Computed values

compound & space group & system & functional & remark & formation energy E$_f$ [eV] \\
\hline
ZrGaAl2 & I4/mmm & neutral Al-on-Zr antisite, 36-atom cell, from the pure elements & DFT-HSE06 & doubtful: it includes the strain energy of another functional's geometry & 3.15 \\
Mg$_2$CdZnTe$_4$ & Amm2 & neutral cadmium-on-zinc antisite defect (Cd$_\text{Zn}$), pure-element reservoirs, 48-atom supercell & DFT-PBEsol & - & -0.10 \\